Simulation summary

Crystal; Symmetry; Functional; Mean electron mass [m_e]
HfZrO4 (HZO); R-3m, No. 166; GGA-PBEsol; 0.83